According to r²SCAN, the YB₁₂/BAs (001) contact has an interfacial energy of 1.59 J m-2.
According to r²SCAN, the Cu/Cd₂SeTe (001) contact has an interfacial energy of 1.13 J m-2.
At the r²SCAN level, the Ti₃Pt/diamond (001) contact shows an interfacial energy of 3.15 J m-2.
According to r²SCAN, the YZn₁₂/6H-SiC (000-1) contact has an interfacial energy of 1.90 J m-2.
At the r²SCAN level, SrSi on ZnO(0001) shows an interfacial energy of -3.17 J m-2.
At the r²SCAN level, the SrSi/Si (111) contact, with interfacial F shows an interfacial energy of -1.19 J m-2.
At the r²SCAN level, the LaGa₂/c-BN (110) contact shows an interfacial energy of 3.27 J m-2.
According to r²SCAN, the WC/In₂AsP (001) contact has an interfacial energy of 2.06 J m-2.
At the r²SCAN level, the VNi₃/AlGaN₂ (0001) contact shows an interfacial energy of 2.22 J m-2.
At the r²SCAN level, the ReB₂/AlGaN₂ (0001) contact shows an interfacial energy of 2.68 J m-2.
According to r²SCAN, NbC on Si(001) has an interfacial energy of 1.00 J m-2.
At the r²SCAN level, the WB₂/InAlP₂ (110) contact shows an interfacial energy of 1.69 J m-2.
According to r²SCAN, the Y₃Si₅/Si (111) contact, with interfacial Pd has an interfacial energy of -0.10 J m-2.
According to r²SCAN, the ScAu/3C-SiC (001) contact has an interfacial energy of 1.56 J m-2.
At the r²SCAN level, the RuGa/O-terminated diamond (001) contact shows an interfacial energy of -1.88 J m-2.
At the r²SCAN level, RuZn3 on InAs(001) shows an interfacial energy of 0.76 J m-2.
At the r²SCAN level, the Rh/InP (001) contact shows an interfacial energy of -0.85 J m-2.
According to r²SCAN, the YNi₅/4H-SiC (000-1) contact has an interfacial energy of 1.09 J m-2.
At the r²SCAN level, the NiSi/H-terminated diamond (110) contact shows an interfacial energy of 0.84 J m-2.
According to r²SCAN, the VPt₂/AlGaN₂ (000-1) contact has an interfacial energy of 2.10 J m-2.
According to r²SCAN, the Nb₂Se₃/SiGe (110) contact has an interfacial energy of 0.90 J m-2.
At the r²SCAN level, the Au/In₂AsP (110) contact shows an interfacial energy of 0.50 J m-2.
At the r²SCAN level, Zr3Ir on AlGaAs2(001) shows an interfacial energy of -0.32 J m-2.
At the r²SCAN level, the Pt₂Si/ZnSe (001) contact shows an interfacial energy of 0.92 J m-2.